Relaxed structures from a DFT study of these cases:
- tetrakis(dimethylamido)hafnium adsorbed on a full inhibitor layer of imidazole (bound by imidazole → C3H3N2* + ½ H2; 6.1 per nm²) on bare W(110)
- the reaction [C3H2N2]H* + Hf(NMe2)4 → [C3H2N2]Hf(NMe2)3* + HNMe2 (Hf(NMe2)4 = tetrakis(dimethylamido)hafnium) at a full inhibitor layer of imidazole (bound by imidazole → C3H3N2* + ½ H2; 6.1 per nm²) on bare W(110)
- the reaction Hf(NMe2)4 → C8H23HfN4* + H* (by C-H scission; Hf(NMe2)4 = tetrakis(dimethylamido)hafnium) at a full inhibitor layer of imidazole (bound by imidazole → C3H3N2* + ½ H2; 6.1 per nm²) on bare W(110)
- the reaction Hf(NMe2)4 → Hf(NMe2)3* + NMe2* (Hf(NMe2)4 = tetrakis(dimethylamido)hafnium) at a full inhibitor layer of imidazole (bound by imidazole → C3H3N2* + ½ H2; 6.1 per nm²) on bare W(110)
- tetrakis(dimethylamido)hafnium adsorbed on a full inhibitor layer of imidazole (bound by imidazole → C3H3N2* + ½ H2; 6.1 per nm²), less one molecule per cell, on bare W(110)
- the reaction [C3H2N2]H* + Hf(NMe2)4 → [C3H2N2]Hf(NMe2)3* + HNMe2 (Hf(NMe2)4 = tetrakis(dimethylamido)hafnium) at a full inhibitor layer of imidazole (bound by imidazole → C3H3N2* + ½ H2; 6.1 per nm²), less one molecule per cell, on bare W(110)
- the reaction Hf(NMe2)4 → C8H23HfN4* + H* (by C-H scission; Hf(NMe2)4 = tetrakis(dimethylamido)hafnium) at a full inhibitor layer of imidazole (bound by imidazole → C3H3N2* + ½ H2; 6.1 per nm²), less one molecule per cell, on bare W(110)
- the reaction Hf(NMe2)4 → Hf(NMe2)3* + NMe2* (Hf(NMe2)4 = tetrakis(dimethylamido)hafnium) at a full inhibitor layer of imidazole (bound by imidazole → C3H3N2* + ½ H2; 6.1 per nm²), less one molecule per cell, on bare W(110)

They can include metastable forms and reference structures, such as a clean host or a free molecule. Learned potentials proposed many of the starting structures, and made any amorphous part.

A slab (C32H48HfN20W84), relaxed in r2SCAN+rVV10 with the first 42 atoms held:
185
Lattice="12.9382 0 0 -5.9863 11.47 0 0 0 30" pbc="T T F"
W 3.862 0.273 6
W 11.586 0.819 6
W 6.373 1.365 6
W 1.159 1.912 6
W 8.883 2.458 6
W 3.669 3.004 6
W -1.545 3.55 6
W 6.179 4.096 6
W 0.965 4.643 6
W 8.69 5.189 6
W 3.476 5.735 6
W -1.738 6.281 6
W 5.986 6.827 6
W 0.772 7.374 6
W 8.497 7.92 6
W 3.283 8.466 6
W -1.931 9.012 6
W 5.793 9.558 6
W 0.579 10.104 6
W -4.635 10.651 6
W 3.09 11.197 6
W 0 0 8.235
W 7.724 0.546 8.235
W 2.51 1.092 8.235
W 10.235 1.639 8.235
W 5.021 2.185 8.235
W -0.193 2.731 8.235
W 7.531 3.277 8.235
W 2.317 3.823 8.235
W 10.042 4.37 8.235
W 4.828 4.916 8.235
W -0.386 5.462 8.235
W 7.338 6.008 8.235
W 2.124 6.554 8.235
W -3.09 7.101 8.235
W 4.635 7.647 8.235
W -0.579 8.193 8.235
W 7.145 8.739 8.235
W 1.931 9.285 8.235
W -3.283 9.832 8.235
W 4.441 10.378 8.235
W -0.772 10.924 8.235
W 6.39 1.374 10.43
W 3.662 2.973 10.445
W -1.914 8.975 10.437
W 3.861 0.247 10.467
W 11.579 0.824 10.491
W 1.162 1.901 10.544
W 8.863 2.457 10.457
W -1.533 3.555 10.46
W 6.166 4.112 10.451
W 0.956 4.644 10.477
W 8.691 5.181 10.453
W 3.48 5.712 10.458
W -1.744 6.301 10.486
W 5.985 6.843 10.462
W 0.782 7.378 10.471
W 8.49 7.911 10.47
W 3.295 8.469 10.482
W 5.793 9.581 10.507
W 0.576 10.104 10.483
W -4.636 10.644 10.48
W 3.105 11.185 10.459
W 5.015 2.179 12.543
W 10.166 1.632 12.572
W 4.779 4.9 12.594
W 2.104 6.527 12.627
W -3.267 9.792 12.6
W -0.779 10.889 12.58
W 7.683 0.597 12.716
W -0.242 2.706 12.7
W 7.478 3.284 12.668
W 10.002 4.416 12.673
W -0.428 5.436 12.653
W 7.242 5.996 12.666
W -3.142 7.05 12.698
W 4.56 7.661 12.688
W 7.155 8.746 12.706
W 1.937 9.394 12.654
W 2.553 1.096 12.772
W 2.223 3.823 12.762
W 4.496 10.36 12.751
W -5.913 11.418 12.79
W -0.503 8.194 12.918
N 4.076 3.651 14.249
C 11.696 1.559 14.257
C 3.575 2.292 14.289
C 1.312 8.095 14.333
N 11.367 0.159 14.394
C -3.672 10.458 14.546
N 1.469 0.089 14.579
C 1.019 3.926 14.554
C 3.505 7.252 14.624
H 5.283 0.251 14.693
N 7.35 0.577 14.732
C 9.232 4.05 14.694
N -0.031 4.804 14.681
C 7.033 6.784 14.669
N 2.081 6.879 14.681
C 3.54 8.753 14.688
N 7.982 3.523 14.759
N -2.736 7.313 14.832
C -1.456 7.756 14.781
N 7.02 8.135 14.801
N 2.13 9.193 14.842
C 6.177 0.072 15.335
H 4.113 6.699 15.329
H 9.161 1.372 15.387
C 4.438 4.014 15.547
H 1.757 6.334 15.474
H 4.207 9.145 15.459
H 0.184 10.427 15.489
C 8.438 0.597 15.64
N 3.714 1.946 15.641
N 11.643 2.047 15.556
H 3.044 11.135 15.62
H 4.863 4.98 15.749
H -1.161 3.019 15.782
N 1.338 3.557 15.847
N -3.374 10.172 15.842
C 5.281 11.378 15.759
C 1.264 0.43 15.913
N 6.766 6.283 15.914
H 3.455 1.043 16.008
N 9.617 4.209 15.996
C -0.297 4.992 16.015
H 2.067 2.897 16.067
C 7.615 3.344 16.062
C -3.119 7.161 16.131
N -1.056 7.902 16.091
C 6.781 8.465 16.107
H -2.917 9.323 16.14
H 0.682 1.278 16.197
H 6.888 5.305 16.152
H 5.054 10.412 16.152
H 5.968 0.565 16.295
H 6.683 2.88 16.331
H 10.461 4.677 16.274
H -0.078 7.958 16.345
C 4.247 2.971 16.382
H -1.023 5.698 16.375
H 8.844 6.827 16.42
C 11.387 1.06 16.453
H 6.792 9.483 16.453
H 8.11 0.803 16.677
C 0.558 4.21 16.75
C -4.048 11.027 16.697
C 6.622 7.313 16.828
C 8.633 3.781 16.865
C -2.078 7.516 16.948
Hf 1.874 9.704 17.047
H -1.336 10.57 16.987
H 3.769 7.301 17.133
H 4.441 2.874 17.439
H 2.727 5.9 17.398
H 11.34 1.246 17.512
H 0.664 4.077 17.814
C 2.974 6.908 17.766
N 1.815 7.784 17.784
H -3.994 10.935 17.77
H 8.748 3.806 17.935
H 6.483 7.137 17.881
H -1.993 7.536 18.02
H 4.787 8.852 18.037
C -1.062 10.659 18.032
N 3.402 10.424 18.241
N 0.313 10.29 18.252
H 4.717 0.222 18.363
H 0.53 6.26 18.479
H -1.742 10.006 18.602
H 5.485 10.372 18.592
C 4.594 9.725 18.66
H 8.323 0.7 18.775
H 3.387 6.79 18.781
C 0.868 7.267 18.755
H -0.005 7.91 18.826
H 10.076 0.842 18.919
C 9.229 0.152 19.039
H 4.527 9.387 19.708
C 0.558 10.268 19.69
H 1.321 7.193 19.756
H 1.544 9.867 19.92
H 0.482 11.273 20.127
H 3.186 11.388 20.115
H -0.186 9.639 20.2

A slab (C32H48HfN20W84), relaxed in r2SCAN+rVV10 with the first 42 atoms held:
185
Lattice="12.9382 0 0 -5.9863 11.47 0 0 0 30" pbc="T T F"
W 3.862 0.273 6
W 11.586 0.819 6
W 6.373 1.365 6
W 1.159 1.912 6
W 8.883 2.458 6
W 3.669 3.004 6
W -1.545 3.55 6
W 6.179 4.096 6
W 0.965 4.643 6
W 8.69 5.189 6
W 3.476 5.735 6
W -1.738 6.281 6
W 5.986 6.827 6
W 0.772 7.374 6
W 8.497 7.92 6
W 3.283 8.466 6
W -1.931 9.012 6
W 5.793 9.558 6
W 0.579 10.104 6
W -4.635 10.651 6
W 3.09 11.197 6
W 0 0 8.235
W 7.724 0.546 8.235
W 2.51 1.092 8.235
W 10.235 1.639 8.235
W 5.021 2.185 8.235
W -0.193 2.731 8.235
W 7.531 3.277 8.235
W 2.317 3.823 8.235
W 10.042 4.37 8.235
W 4.828 4.916 8.235
W -0.386 5.462 8.235
W 7.338 6.008 8.235
W 2.124 6.554 8.235
W -3.09 7.101 8.235
W 4.635 7.647 8.235
W -0.579 8.193 8.235
W 7.145 8.739 8.235
W 1.931 9.285 8.235
W -3.283 9.832 8.235
W 4.441 10.378 8.235
W -0.772 10.924 8.235
W 6.402 1.362 10.445
W 3.29 8.472 10.441
W -1.921 8.99 10.441
W 3.856 0.263 10.47
W 11.57 0.825 10.472
W 1.163 1.894 10.474
W 8.88 2.475 10.463
W 3.659 3.015 10.479
W -1.533 3.547 10.46
W 6.166 4.101 10.476
W 0.947 4.632 10.461
W 8.699 5.187 10.467
W 3.473 5.73 10.485
W -1.737 6.286 10.481
W 5.984 6.815 10.477
W 0.793 7.369 10.461
W 8.495 7.922 10.46
W 5.795 9.562 10.47
W 0.585 10.089 10.486
W -4.642 10.648 10.472
W 3.091 11.188 10.496
W 7.707 0.592 12.63
W 5.028 2.216 12.594
W 7.334 6.013 12.6
W 2.104 6.595 12.577
W 4.574 7.679 12.646
W 7.128 8.721 12.626
W -3.29 9.828 12.622
W -0.765 10.907 12.631
W 2.526 1.083 12.671
W 10.229 1.673 12.706
W -0.193 2.702 12.678
W 7.458 3.256 12.715
W 2.312 3.818 12.672
W 10.04 4.377 12.656
W -0.372 5.496 12.689
W -3.111 7.073 12.732
W -0.581 8.198 12.711
W 4.44 10.324 12.696
W -5.955 11.462 12.666
W 4.777 5.005 12.798
W 1.893 9.292 12.775
C 3.805 2.548 14.302
C 5.705 6.246 14.333
N 6.459 7.466 14.259
N 0.48 11.32 14.352
N 3.642 3.953 14.465
C -3.784 10.706 14.511
C 0.012 3.564 14.646
N -4.989 11.378 14.621
C 10.2 0.811 14.703
C 9.327 4.027 14.668
C -1.395 7.967 14.683
C 1.296 10.225 14.706
N 4.607 10.981 14.729
N 8.034 3.615 14.798
N -0.31 4.88 14.767
N -2.564 7.295 14.843
H 5.96 1.705 15.294
C 6.426 0.745 15.41
C 6.884 7.804 15.548
N 3.522 2.003 15.55
H 3.144 7.096 15.59
N 5.725 5.946 15.69
H 1.622 7.951 15.652
H 7.497 8.674 15.718
H 3.619 1.02 15.755
C 3.345 4.182 15.808
N -3.315 10.585 15.809
N 0.275 3.131 15.914
N 9.78 4.256 15.932
N -1.05 8.427 15.927
C 0.719 0.106 15.955
N 10.097 1.188 16.009
H 5.365 5.074 16.044
C 4.775 10.571 16.02
H 0.624 2.207 16.121
C 7.695 3.613 16.123
H -2.233 4.609 16.144
C -0.231 5.251 16.08
H -0.261 9.047 16.068
H -2.53 9.998 16.052
N 1.575 10.372 16.073
H 3.141 5.165 16.18
C -2.922 7.312 16.163
H -0.219 0.514 16.285
H 9.796 2.101 16.314
C 2.348 7.425 16.268
H 5.193 9.603 16.256
C 7.103 0.177 16.425
H -0.442 6.251 16.408
C 6.454 6.856 16.407
C 3.286 2.999 16.466
H 6.72 3.316 16.478
H 9.128 6.821 16.52
H 1.87 6.559 16.72
C -4.253 11.053 16.701
C 10.447 0.148 16.843
C 0.131 4.156 16.82
H 3.429 9.014 16.824
C 8.776 4.022 16.857
C -1.985 8.011 16.87
H 7.418 0.652 17.347
N 2.893 8.301 17.324
H 3.027 2.786 17.491
H 6.634 6.744 17.464
H 4.248 6.71 17.688
H -4.135 10.966 17.768
H 10.442 0.241 17.914
H 5.487 1.078 17.927
H 0.295 4.031 17.878
H 8.917 4.16 17.916
H -1.883 8.219 17.919
H 3.866 0.444 18.153
H 0.674 6.69 18.25
C 3.798 7.553 18.212
Hf 1.33 9.829 18.28
C 4.879 0.463 18.583
H 4.6 8.206 18.558
N -0.581 10.587 18.76
H 3.244 7.188 19.077
H 7.452 1.39 19.22
H -2.541 9.943 19.248
C 0.675 6.899 19.319
H 9.205 1.565 19.397
N 2.505 11.038 19.426
H 4.792 0.978 19.555
N 1.04 8.267 19.591
C 8.33 0.974 19.716
H -0.337 6.667 19.694
C -1.515 9.917 19.651
H 1.357 6.177 19.801
H -1.244 8.877 19.812
H 4.573 10.881 19.905
H 3.629 9.394 20.105
C 3.591 10.479 20.205
H -1.558 10.412 20.635
H 8.203 1.145 20.796
C 1.02 8.513 21.02
H 1.18 9.57 21.239
H 3.468 10.704 21.275
H 1.803 7.933 21.536
H 0.06 8.221 21.472

A slab (C30H41HfN19W84), relaxed in r2SCAN+rVV10 with the first 42 atoms held:
175
Lattice="12.9382 0 0 -5.9863 11.47 0 0 0 30" pbc="T T F"
W 3.862 0.273 6
W 11.586 0.819 6
W 6.373 1.365 6
W 1.159 1.912 6
W 8.883 2.458 6
W 3.669 3.004 6
W -1.545 3.55 6
W 6.179 4.096 6
W 0.965 4.643 6
W 8.69 5.189 6
W 3.476 5.735 6
W -1.738 6.281 6
W 5.986 6.827 6
W 0.772 7.374 6
W 8.497 7.92 6
W 3.283 8.466 6
W -1.931 9.012 6
W 5.793 9.558 6
W 0.579 10.104 6
W -4.635 10.651 6
W 3.09 11.197 6
W 0 0 8.235
W 7.724 0.546 8.235
W 2.51 1.092 8.235
W 10.235 1.639 8.235
W 5.021 2.185 8.235
W -0.193 2.731 8.235
W 7.531 3.277 8.235
W 2.317 3.823 8.235
W 10.042 4.37 8.235
W 4.828 4.916 8.235
W -0.386 5.462 8.235
W 7.338 6.008 8.235
W 2.124 6.554 8.235
W -3.09 7.101 8.235
W 4.635 7.647 8.235
W -0.579 8.193 8.235
W 7.145 8.739 8.235
W 1.931 9.285 8.235
W -3.283 9.832 8.235
W 4.441 10.378 8.235
W -0.772 10.924 8.235
W 6.4 1.366 10.444
W 3.293 8.474 10.44
W -1.922 8.987 10.439
W 3.853 0.262 10.465
W 11.572 0.824 10.476
W 1.161 1.893 10.472
W 8.88 2.474 10.466
W 3.661 3.015 10.478
W -1.533 3.546 10.463
W 6.168 4.103 10.475
W 0.945 4.633 10.46
W 8.7 5.189 10.468
W 3.474 5.731 10.481
W -1.736 6.285 10.483
W 5.986 6.817 10.481
W 0.793 7.367 10.461
W 8.496 7.923 10.465
W 5.798 9.564 10.476
W 0.582 10.091 10.483
W -4.646 10.647 10.47
W 3.092 11.191 10.497
W 7.702 0.597 12.632
W 5.037 2.212 12.593
W 7.341 6.014 12.604
W 2.108 6.598 12.574
W 4.577 7.677 12.643
W 7.126 8.72 12.639
W -3.298 9.833 12.619
W -0.778 10.902 12.62
W 2.526 1.083 12.66
W 10.231 1.657 12.716
W -0.2 2.699 12.686
W 7.464 3.253 12.718
W 2.308 3.819 12.655
W 10.048 4.386 12.655
W -0.363 5.495 12.704
W -3.112 7.076 12.742
W -0.574 8.198 12.712
W 1.895 9.305 12.748
W 4.441 10.332 12.708
W -5.956 11.465 12.678
W 4.784 4.994 12.792
C 3.742 2.529 14.267
C 5.728 6.218 14.33
N 6.398 7.487 14.275
N 0.424 11.352 14.34
N 3.634 3.941 14.435
C -3.812 10.67 14.519
C 1.348 10.334 14.612
C 10.171 0.786 14.706
C -0.029 3.551 14.662
C 9.337 4.055 14.666
C -1.329 8.004 14.719
N -5.043 11.279 14.681
N 8.055 3.614 14.794
N -0.227 4.89 14.797
N -2.541 7.404 14.837
N 4.5 10.935 14.797
H 5.729 1.617 15.413
C 6.3 0.71 15.454
N 3.408 1.992 15.507
H 3.686 7.05 15.563
C 6.727 7.866 15.581
H 2.634 8.406 15.608
H 3.459 1.005 15.712
N 5.737 5.912 15.685
C 3.277 4.173 15.762
H 7.263 8.781 15.776
N -3.285 10.556 15.795
N 0.134 3.069 15.929
N 9.777 4.31 15.931
H 1.945 6.826 15.904
N 10.082 1.234 15.992
H 5.33 5.063 16.042
N -0.962 8.375 15.986
H -2.459 10.006 15.989
N 1.688 10.477 15.952
C -5.276 11.444 16.028
H 0.379 2.111 16.124
C 7.706 3.62 16.115
H -2.249 4.696 16.144
C -0.154 5.229 16.123
H 3.072 5.159 16.123
C 2.831 7.442 16.117
C 4.631 10.581 16.109
H 9.847 2.182 16.247
C -2.908 7.371 16.155
H -0.096 8.846 16.212
C 7.068 0.173 16.419
H 12.708 0.336 16.406
C 3.154 2.99 16.411
C 6.325 6.894 16.431
H 5.011 9.608 16.401
H 6.739 3.295 16.463
H -0.262 6.239 16.474
H 9.101 6.933 16.479
C -4.205 10.968 16.73
C 0.068 4.09 16.85
C 10.366 0.229 16.885
C 8.771 4.065 16.852
C -1.926 7.963 16.9
H 7.261 0.559 17.414
H 2.843 2.782 17.422
H 6.431 6.817 17.501
N 3.096 7.632 17.534
Hf 2.534 9.526 17.702
H -4.034 10.884 17.792
H 10.467 0.411 17.94
H 0.189 3.937 17.91
H 8.902 4.216 17.91
H 4.204 5.894 17.993
H -1.809 8.096 17.961
H -0.582 10.871 17.98
H 2.469 5.774 18.314
C 3.328 6.462 18.333
H 5.367 8.911 18.699
N 0.783 9.477 18.789
C -0.382 10.331 18.906
H -1.28 9.748 19.157
H 5.776 10.561 19.207
N 3.71 10.031 19.336
H 3.508 6.755 19.369
C 5.115 9.698 19.415
H -0.266 11.073 19.714
H -0.041 7.856 19.882
H 1.724 7.958 19.918
C 0.812 8.554 19.915
H 9.884 0.514 20.164
C 3.362 11.029 20.32
H 2.29 11.24 20.291
H 5.383 9.337 20.42
H 0.764 9.089 20.876
H 3.614 10.698 21.339
